DFT results

When CEu₆Mg₅ in R3̄c is calculated with PBE+U, the net magnetic moment μ is 3.68 μB/atom.

We ran PBE0@PBE on ordered CsCl₀.₆Br₀.₄ in Cmmm (+1% [010] uniaxial strain) and found that its calculated minimum direct band gap is 6.807 eV.